DFT results

Sc₃RhO₆ (R3̄, #148) was studied in r²SCAN, where its ρ_calc equals 4.77 g/cm³, its energy relative to competing phases equals 5 meV atom⁻¹ and its cohesive energy Ec equals 6.57 eV per atom.

PtAuZn2 (Cmmm) was studied in GGA-PBE, where its ρ_calc equals 14.16 g/cm³, its energy relative to competing phases equals 23 meV atom⁻¹, its cohesive energy Ec equals 3.07 eV per atom and its electronic DOS g(EF) equals 0.28 per eV per atom.

Lu₂YON₂ (Immm, #71) was studied in GGA-PBE, where its ρ_calc equals 9.75 g/cm³, its cohesive energy Ec equals 6.52 eV per atom and its electronic DOS g(EF) equals 0.18 per eV per atom.

Within r²SCAN, Lu₃Ni₇B₂ (P6₃/mmc, #194) is found to have a ρ_calc of 10.54 g/cm³, an energy relative to competing phases of -29 meV atom⁻¹, a cohesive energy Ec of 5.37 eV per atom and an electronic DOS g(EF) of 0.45 per eV per atom.

Experimentally, PbF4 (I4/mmm) has a density of 6.7 g/cm³ (tetragonal, 298 K). Within optB86b-vdW, PbF₄ (lead tetrafluoride) (I4/mmm, #139) is found to have a ρ_calc of 6.27 g/cm³ and an energy relative to competing phases of 27 meV atom⁻¹.

Within r2SCAN+rVV10, Ra₃BiN (Pm3̄m, #221) is found to have a ρ_calc of 8.11 g/cm³, a cohesive energy Ec of 3.28 eV per atom and an electronic DOS g(EF) of 0.078 per eV per atom.

Na₂ErI₄F (Immm, #71) was studied in r²SCAN, where its ρ_calc equals 4.10 g/cm³ and its energy relative to competing phases equals 78 meV atom⁻¹.

NaAlF₄ (sodium tetrafluoroaluminate) (C2/m, #12) was studied in r²SCAN, where its ρ_calc equals 2.53 g/cm³, its energy relative to competing phases equals 35 meV atom⁻¹ and its cohesive energy Ec equals 4.94 eV per atom.

Sc₂Hf (P6̄m2, #187) was studied in r²SCAN, where its ρ_calc equals 6.38 g/cm³ and its cohesive energy Ec equals 4.67 eV per atom.

K₄NaAlO₄ (I222, #23) was studied in r²SCAN, where its ρ_calc equals 2.61 g/cm³ and its cohesive energy Ec equals 3.85 eV per atom.

CsLaSe₂ (R3̄m, #166) was studied in r2SCAN+rVV10, where its ρ_calc equals 4.99 g/cm³, its energy relative to competing phases equals -126 meV atom⁻¹ and its cohesive energy Ec equals 4.70 eV per atom.

Cu2ScAlO4 (C2/m) was studied in r²SCAN, where its ρ_calc equals 4.82 g/cm³, its energy relative to competing phases equals 59 meV atom⁻¹ and its cohesive energy Ec equals 5.73 eV per atom.

B2 HfRu was studied in GGA-PBE, where its ρ_calc equals 13.55 g/cm³, its energy relative to competing phases equals -363 meV atom⁻¹, its cohesive energy Ec equals 7.35 eV per atom and its electronic DOS g(EF) equals 0.20 per eV per atom.

Within r2SCAN+rVV10, SrHgP₂S₆ (P312, #149) is found to have a ρ_calc of 3.62 g/cm³, an energy relative to competing phases of 92 meV atom⁻¹ and a cohesive energy Ec of 3.54 eV per atom.

Within r²SCAN, CsBaRh4Ge4 (P4/mmm) is found to have a ρ_calc of 6.96 g/cm³, an energy relative to competing phases of -3 meV atom⁻¹, a cohesive energy Ec of 4.66 eV per atom and an electronic DOS g(EF) of 0.22 per eV per atom.

Within r²SCAN, Ni₃GaTe₂ (P6₃/mmc, #194) is found to have a ρ_calc of 7.41 g/cm³, an energy relative to competing phases of -8 meV atom⁻¹, a cohesive energy Ec of 3.86 eV per atom and an electronic DOS g(EF) of 0.61 per eV per atom.